Computed values

gaseous NFBr2⁺ (doublet, cation of: dibromofluoroamine) was studied in ωB97X-D3(BJ), where its N-F distance equals 1.320 Å, its N-Br distance (center to ligand) equals 1.791 Å, its Br-N-Br angle equals 127 degrees and its Br-N-F angle equals 116 degrees.

Within ωB97X-D3(BJ), gaseous NFBr⁺ (singlet, cation of: bromofluoronitrogen) is found to have a N-F distance of 1.278 Å, a N-Br distance of 1.737 Å and a Br-N-F angle of 112 degrees.